crystal  case  functional  Ru 3d5/2 binding energy (referenced to the Fermi level, calibrated to one measured line) [eV]  Ru 3d5/2 chemical shift referenced to the substrate's own Ru 3d5/2 line [eV]
Ru(0001), with a quarter layer of O in hcp hollows (2×2)  surface Ru atom (bonded to 9 Ru, and to O of the adsorbate; 1.2 Å below the adsorbate-free surface's top heavy atom) beside intact adsorbed MeCHO, coverage 0.99 per nm²  PBEsol ΔSCF on r2SCAN+rVV10 geometries  279.79  -0.20